We ran r²SCAN on hexagonal Y-Zr compound YZr$_{11}$ [P6/mmm, No. 191] and found that its average net Bader charge per Y atom is 1.17 e and its average net Bader charge per Zr atom is -0.11 e. When hexagonal yttrium rhodium tin phosphide Y$_{3}$Rh$_{9}$Sn$_{3}$P$_{2}$ [P$\bar{6}$2m, No. 189] is calculated with r²SCAN, the average net Bader charge per Y atom is 1.75 e, the average net Bader charge per Rh atom is -0.67 e, the average net Bader charge per Sn atom is 0.48 e and the average net Bader charge per P atom is -0.34 e. We ran r²SCAN+U on trigonal K$_{2}$U(PO$_{4}$)$_{2}$ [P$\bar{3}$, No. 147] and found that its average net Bader charge per K atom is 0.89 e, its average net Bader charge per U atom is 2.79 e, its average net Bader charge per P atom is 3.87 e and its average net Bader charge per O atom is -1.54 e. We ran r²SCAN on tetragonal Zr-Ru-Ag compound Zr$_{5}$Ru$_{4}$Ag [P4/mmm, No. 123] and found that its average net Bader charge per Zr atom is 1.51 e, its average net Bader charge per Ru atom is -1.60 e and its average net Bader charge per Ag atom is -1.15 e. We ran r²SCAN on tetragonal barium palladium antimonide Ba$_{5}$Pd$_{2}$Sb [I4/mcm, No. 140] and found that its average net Bader charge per Ba atom is 1.02 e, its average net Bader charge per Pd atom is -1.54 e and its average net Bader charge per Sb atom is -1.96 e. When FrPt2S3 [R-3m] is calculated with r²SCAN+rVV10, the average net Bader charge per Fr atom is 0.83 e, the average net Bader charge per Pt atom is 0.27 e and the average net Bader charge per S atom is -0.46 e. When orthorhombic silver tantalate is calculated with r²SCAN, the average net Bader charge per Ag atom is 0.72 e, the average net Bader charge per Ta atom is 3.06 e and the average net Bader charge per O atom is -1.26 e. When orthorhombic Bi$_{2}$BrF$_{5}$ [Immm, No. 71] is calculated with r²SCAN, the average net Bader charge per Bi atom is 2.22 e, the average net Bader charge per Br atom is -0.62 e and the average net Bader charge per F atom is -0.76 e. We ran r²SCAN+rVV10 on tetragonal barium copper gold antimonide Ba$_{2}$CuAu$_{3}$Sb$_{4}$ [P$\bar{4}$m2, No. 115] and found that its average net Bader charge per Ba atom is 1.33 e, its average net Bader charge per Cu atom is -0.01 e, its average net Bader charge per Au atom is -0.78 e and its average net Bader charge per Sb atom is -0.08 e. When CuSi2P3 [Imm2] is calculated with r²SCAN, the average net Bader charge per Cu atom is 0.28 e, the average net Bader charge per Si atom is 2.06 e and the average net Bader charge per P atom is -1.47 e. When orthorhombic zirconium ruthenium phosphide Zr$_{3}$Ru$_{4}$P$_{4}$ [Immm, No. 71] is calculated with r²SCAN, the average net Bader charge per Zr atom is 1.66 e, the average net Bader charge per Ru atom is -0.34 e and the average net Bader charge per P atom is -0.90 e. When monoclinic La$_{6}$Ge$_{3}$SeS$_{2}$ [C2/m, No. 12] is calculated with r²SCAN+rVV10, the average net Bader charge per La atom is 1.61 e, the average net Bader charge per Ge atom is -1.80 e, the average net Bader charge per Se atom is -1.37 e and the average net Bader charge per S atom is -1.43 e. We ran r²SCAN+rVV10 on monoclinic Ta$_{2}$O$_{5}$ (tantalum(V) oxide) [C2/m, No. 12] and found that its average net Bader charge per Ta atom is 3.07 e and its average net Bader charge per O atom is -1.23 e. We ran r²SCAN on orthorhombic Ca$_{3}$B$_{2}$N$_{4}$ [Immm, No. 71] and found that its average net Bader charge per Ca atom is 1.54 e, its average net Bader charge per B atom is 2.05 e and its average net Bader charge per N atom is -2.18 e. When monoclinic Mn$_{6}$O$_{11}$F [C2, No. 5] is calculated with r²SCAN+U, the average net Bader charge per Mn atom is 2.03 e, the average net Bader charge per O atom is -1.04 e and the average net Bader charge per F atom is -0.72 e. We ran r²SCAN on hexagonal PtSi (platinum monosilicide) [P6$_{3}$/mmc, No. 194] and found that its average net Bader charge per Pt atom is -1.04 e and its average net Bader charge per Si atom is 1.04 e. When cubic niobium manganese carbide Nb$_{2}$Mn$_{21}$C$_{6}$ [Fm$\bar{3}$m, No. 225] is calculated with r²SCAN, the average net Bader charge per Nb atom is 0.87 e, the average net Bader charge per Mn atom is 0.35 e and the average net Bader charge per C atom is -1.50 e. We ran r²SCAN on Mg3AgZn2 [P4/mmm] and found that its average net Bader charge per Mg atom is 1.55 e, its average net Bader charge per Ag atom is -1.61 e and its average net Bader charge per Zn atom is -1.51 e. We ran r²SCAN+rVV10 on monoclinic La$_{6}$SiP$_{2}$S$_{3}$ [C2/m, No. 12] and found that its average net Bader charge per La atom is 1.64 e, its average net Bader charge per Si atom is -1.85 e, its average net Bader charge per P atom is -1.80 e and its average net Bader charge per S atom is -1.46 e. We ran r²SCAN on tetragonal Ti-Fe-In compound Ti$_{5}$Fe$_{4}$In [P4/mmm, No. 123] and found that its average net Bader charge per Ti atom is 1.16 e, its average net Bader charge per Fe atom is -1.25 e and its average net Bader charge per In atom is -0.82 e. We ran r²SCAN on BiCuOS [P4/nmm] and found that its average net Bader charge per Bi atom is 1.82 e, its average net Bader charge per Cu atom is 0.47 e, its average net Bader charge per O atom is -1.24 e and its average net Bader charge per S atom is -1.05 e. We ran r²SCAN on rhombohedral Ba-Sr-Au compound Ba$_{12}$SrAu$_{7}$ [R$\bar{3}$, No. 148] and found that its average net Bader charge per Ba atom is 0.84 e, its average net Bader charge per Sr atom is 1.40 e and its average net Bader charge per Au atom is -1.63 e. We ran r²SCAN+U on orthorhombic calcium vanadium oxide CaV$_{4}$O$_{10}$ [Pmm2, No. 25] and found that its average net Bader charge per Ca atom is 1.64 e, its average net Bader charge per V atom is 2.23 e and its average net Bader charge per O atom is -1.06 e. When cubic Ti-Mn-Fe compound TiMn$_{2}$Fe [F$\bar{4}$3m, No. 216] is calculated with r²SCAN, the average net Bader charge per Ti atom is 1.20 e, the average net Bader charge per Mn atom is -0.18 e and the average net Bader charge per Fe atom is -0.85 e. When hexagonal yttrium silver copper oxide Y$_{2}$AgCuO$_{4}$ [P$\bar{6}$m2, No. 187] is calculated with r²SCAN, the average net Bader charge per Ag atom is 0.48 e, the average net Bader charge per Y atom is 2.23 e, the average net Bader charge per Cu atom is 0.55 e and the average net Bader charge per O atom is -1.37 e. When tetragonal Sr-Mg-Ag-Al compound Sr$_{2}$MgAg$_{4}$Al$_{3}$ [P$\bar{4}$m2, No. 115] is calculated with r²SCAN, the average net Bader charge per Sr atom is 1.39 e, the average net Bader charge per Mg atom is 1.41 e, the average net Bader charge per Ag atom is -1.58 e and the average net Bader charge per Al atom is 0.71 e. We ran r²SCAN on orthorhombic Nb-Ni-Ru-Ir compound NbNiRuIr [Pmmm, No. 47] and found that its average net Bader charge per Nb atom is 1.46 e, its average net Bader charge per Ni atom is -0.14 e, its average net Bader charge per Ru atom is -0.36 e and its average net Bader charge per Ir atom is -0.96 e. We ran r²SCAN+rVV10 on Rb2SnI5 [Cm] and found that its average net Bader charge per Rb atom is 0.85 e, its average net Bader charge per Sn atom is 1.04 e and its average net Bader charge per I atom is -0.55 e. We ran r²SCAN on tetragonal Ti-W-Ru compound Ti$_{4}$WRu$_{5}$ [P4/mmm, No. 123] and found that its average net Bader charge per Ti atom is 1.45 e, its average net Bader charge per W atom is 0.60 e and its average net Bader charge per Ru atom is -1.28 e. When triclinic titanium vanadium sulfide Ti$_{5}$VS$_{10}$ [P$\bar{1}$, No. 2] is calculated with r²SCAN, the average net Bader charge per Ti atom is 1.79 e, the average net Bader charge per V atom is 1.41 e and the average net Bader charge per S atom is -1.04 e. We ran r²SCAN on hexagonal Gd-Cu-Zn compound GdCu$_{2}$Zn$_{3}$ [P6/mmm, No. 191] and found that its average net Bader charge per Gd atom is 1.52 e, its average net Bader charge per Cu atom is -0.45 e and its average net Bader charge per Zn atom is -0.21 e. We ran r²SCAN+rVV10 on trigonal CeHICl [P$\bar{3}$m1, No. 164] and found that its average net Bader charge per Ce atom is 1.88 e, its average net Bader charge per H atom is -0.59 e, its average net Bader charge per I atom is -0.57 e and its average net Bader charge per Cl atom is -0.71 e.